- 4H-SiC (P63mc), Pt substitutional on C (PtC), 1×10²⁰ cm⁻³ neutral defects on carbon k sites in 4H, averaged over crystal directions: HSE06 (partly with r²SCAN force constants) + T-matrix and Boltzmann transport (remark: the same calculation in r2SCAN missed its lab check; from a small supercell, whose images affect the defect strongly) κL reduction at room temperature 75 %, additional thermal resistivity at room temperature 6.5 m K/kW